## SeEt2 adsorbed on α-cristobalite SiO2(101) with 4.9 single silanols per nm², coverage 0.61 per nm², intact
r2SCAN+rVV10 results
shortest O-H···Se hydrogen bond length, from surface H to acceptor Se: 2.26 angstrom

## InGaZnO4 (amorphous), Zn atom (with a share of the trapped electrons; neighbours O at 1.96, 2.00 and 2.18 Å; nearest metal Zn at 2.55 Å; 4.4 Å from the defect) at an O vacancy holding one H (charge -1; as H on metal; the missing O was bonded to 1 In, 2 Ga and 1 Zn; nearest metals Ga at 1.8 Å, Ga at 2.1 Å, In at 2.3 Å, Zn at 2.4 Å and In at 3.7 Å)
r2SCAN ΔSCF results
remark: not checked against measurements; a learned potential made the glass; metals trap two of the electrons, and in HSE06 such forms are almost never as stable as charge +1; without the cell's charged background, about 0.2 eV higher per unit of positive charge
Zn 2p XPS binding energy shift vs. the mean over Zn atoms in the defect-free film: -0.02 eV